| Crystal | Space group | System | Functional | Remark | Top optical phonon [cm⁻¹] |
|---|---|---|---|---|---|
| InZr3 | I4/mmm | - | HISS | without LO-TO splitting | 221 |
| ZrGaAl2 | I4/mmm | at 15 GPa | DFT-r2SCAN | without LO-TO splitting | 363 |
| orthorhombic V6Ga2C | Immm, No. 71 | - | DFT-r2SCAN | without LO-TO splitting | 736 |
| LuRu2RhB2 | Cmmm | - | DFT-PBEsol | without LO-TO splitting | 647 |
| PbSn4S5 | R-3m | - | BEEF-vdW | without LO-TO splitting | 223 |
| rhombohedral AuIrSe2 | R-3m, No. 166 | - | PET-OMat-S (machine-learned potential) | without LO-TO splitting | 267 |
| rhombohedral BaLaTe2 | R-3m, No. 166 | - | DFT-PBEsol | without LO-TO splitting | 141 |
| trigonal Zr2Sn3S10 | P-3m1, No. 164 | - | MACE-MPA-0+D3(BJ) (machine-learned potential) | without LO-TO splitting | 348 |